{"formula": "I-42d ZnGeAs2(100) on P-4m2 AlGaAs2(001) [zincblende (100)], fit 3", "xc": "r2SCAN+rVV10 with HSE06 band edges", "remark": "not checked against measurements", "valence offset (film less substrate) [eV]": 0.39, "conduction offset (film less substrate) [eV]": -0.33}
{"formula": "Ir(001) on Ca-ended CaZrO3(010) (orthorhombic perovskite structure)", "xc": "r2SCAN+rVV10", "spacing [Å]": 2.20}
{"formula": "largely disordered Hf3Cr on amorphous Al2O3 with 4.5 O/nm² between them", "xc": "r2SCAN with HSE06 band edges", "remark": "a learned potential made the glass; doubtful", "hole barrier [eV]": 4.799}
{"formula": "Rb2CaH4(001) on an InGaSb2(001) [zincblende (100)] substrate", "xc": "r2SCAN+rVV10", "work of separation [J/m²]": 0.51, "shortest distance across [Å]": 1.79, "interface dipole [eV]": -2.63}
{"formula": "cubic ZrO2(111) (distorted by relaxation) on a Mo2N(001) substrate", "xc": "r2SCAN+rVV10", "remark": "it rests on a soft mode; an idealized interface; this method failed its lab check", "inverse interface capacitance with relaxed ions [m²/F]": -0.6, "added equivalent oxide thickness with relaxed ions [Å]": -0.2}
{"formula": "YB2(10-11) on an Y2C(0001) substrate", "xc": "r2SCAN+rVV10", "work of separation [J/m²]": 2.10, "shortest distance across [Å]": 2.73, "contact potential [eV]": -0.70}
{"formula": "crystalline NiRu on amorphous ZrO2 with 4.5 O/nm² between them", "xc": "r²SCAN", "remark": "a learned potential made the glass; this method failed its lab check", "effective work function [eV]": 5.026}
{"formula": "CaP(10-10)/hexagonal MoS2(0001) junction", "xc": "r2SCAN+rVV10 with HSE06 band edges", "valence offset (film less substrate) [eV]": 0.68, "conduction offset (film less substrate) [eV]": 0.26}
{"formula": "Ni(111)–monolayer WSSe (S side down) interface", "xc": "r2SCAN+rVV10", "unrelaxed work of separation [J/m²]": 1.210, "spacing [Å]": 2.091, "work function of the contact [eV]": 4.997, "change of vacuum level on adding the sheet [eV]": -0.969}
{"formula": "Pt3Ge2(101) on a Gd2BiO2(101) substrate", "xc": "r2SCAN+rVV10", "work of separation [J/m²]": 1.42, "shortest distance across [Å]": 1.85, "contact potential [eV]": 2.89}
{"formula": "Rh2P(100) on a BeO(10-10) substrate", "xc": "r2SCAN+rVV10", "remark": "this method failed a lab check: work of separation", "work of separation [J/m²]": 1.55}
{"formula": "NiSi on CdTe(001)", "xc": "r²SCAN", "interface energy [J/m²]": 1.38}
{"formula": "WSi2 on F-terminated diamond(001)", "xc": "r²SCAN", "interface energy [J/m²]": -1.51}
{"formula": "titanium substitution for nickel at the NiSi2(001)/Si(001) interface", "case": "1.69×10¹⁴/cm²", "xc": "HSE06", "remark": "another sort of site lies lower; an idealized interface; the same calculation in r2SCAN failed its lab check", "segregation energy (from the interior of NiSi2) [eV]": 0.18, "shift of the electron barrier (doped less clean) [eV]": -0.05}
{"formula": "largely disordered VZr gate electrode on amorphous Al2O3, interfacial oxygen 7 nm⁻²", "xc": "r²SCAN", "remark": "a learned potential made the glass", "work function of the parted electrode [eV]": 3.844}
{"formula": "Ga0.5625In0.4375As/GaSb0.375As0.625 interface, coherently strained to (001)-oriented InP", "xc": "HSE06+SOC", "electron barrier from the first layer into the second [eV]": 0.341, "hole barrier from the first layer into the second [eV]": -0.331, "calculated first layer's gap [eV]": 0.627, "calculated second layer's gap [eV]": 0.637}
{"formula": "crystalline TiAlC2 gate electrode on amorphous Al2O3, interfacial oxygen 4.5 nm⁻²", "xc": "r2SCAN with HSE06 band edges", "remark": "a learned potential made the glass; doubtful", "hole barrier [eV]": 4.273}
{"formula": "LaSn3(110) on a BaNbO3(110) substrate", "xc": "r2SCAN+rVV10", "work of separation [J/m²]": 1.15, "shortest distance across [Å]": 2.30, "contact potential [eV]": 0.28}
{"formula": "Cu3Au(100)/Ba2SnO4(001) stack", "xc": "r2SCAN+rVV10 with HSE06 band edges", "remark": "this method failed a lab check: a barrier's change between two metals on one substrate", "electron barrier [eV]": 0.92, "hole barrier [eV]": 3.50}
{"formula": "GaP(100)/CuCl(100) junction, coincidence cell 2", "xc": "r2SCAN+rVV10 with dielectric-dependent hybrid r2SCAN band edges", "remark": "not checked against measurements", "valence offset (film less substrate) [eV]": 0.12, "conduction offset (film less substrate) [eV]": -0.62}
{"formula": "bilayer with ZrS3 on top of SnS", "xc": "r2SCAN+rVV10", "binding energy [meV/Å²]": 16.94, "spacing [Å]": 3.389, "interface dipole [eV]": 0.085}
{"formula": "MgRh on top of Ge(001)", "xc": "r²SCAN", "interface energy [J/m²]": -0.08}
{"formula": "Ta2Ni on 6H-SiC(0001)", "xc": "r2SCAN with HSE06 band edges", "remark": "this method failed its lab check", "electron barrier [eV]": 0.85, "hole barrier [eV]": 2.06}
{"formula": "epitaxial SrTiO3 on Ge(001), with 0 added O atoms", "xc": "r2SCAN with HSE06 band edges", "remark": "this method failed its lab check", "hole barrier [eV]": 2.52}